{"formula": "tetragonal MoNi intermetallic", "sg": "P4/nmm", "case": "(110) facet, film thickness 11.1 Å", "xc": "PBEsol", "work function φ [eV]": 4.96}
{"formula": "Ti2MoAl", "sg": "Fm-3m", "case": "(110) surface, 11.1 Å film", "xc": "PBE", "work function φ [eV]": 4.39}